Computed values

TASK predicts that PbZrO3 (Amm2) has a strong-absorption onset (α = 10 μm⁻¹) of 5.299 eV, a reflectance at 589 nm of 14.19 %, an optical constant n at 589 nm of 2.209, an imaginary part of the refractive index at 589 nm of 0.000, an optical constant n at 193 nm of 3.096 and an imaginary part of the refractive index at 193 nm of 1.224. In experiments on PbZrO3 (Pbam), the refractive index is 2.18 (at 589 nm, middle principal value).

GW (G0W0 from r2SCAN) gives Sr2FeAsO6 (I4/m, tetragonal) (spins alternating (001) planes) (remark: doubtful: differences from other cells or methods may come from unequal k-meshes, smearings or other settings) a strong-absorption onset (α = 10 μm⁻¹) of 3.811 eV, a reflectance at 589 nm of 16.59 %, an optical constant n at 589 nm of 2.375, an optical constant n at 193 nm of 1.569 and an imaginary part of the refractive index at 193 nm of 0.804.

hybrid DFT (HSE06) predicts that monoclinic Cu2GeS3 (Cc) has a strong-absorption onset (α = 10 μm⁻¹) of 1.778 eV, a reflectance at 589 nm of 32.59 %, an optical constant n at 589 nm of 3.394, an imaginary part of the refractive index at 589 nm of 0.912, an optical constant n at 193 nm of 2.401 and an imaginary part of the refractive index at 193 nm of 1.573.

DFT (PBEsol) gives Sr2LaRuO6 (P-1, triclinic) a strong-absorption onset (α = 10 μm⁻¹) of 2.026 eV, a reflectance at 589 nm of 27.24 %, an optical constant n at 589 nm of 3.068, an imaginary part of the refractive index at 589 nm of 0.564, an optical constant n at 193 nm of 2.309 and an imaginary part of the refractive index at 193 nm of 1.390.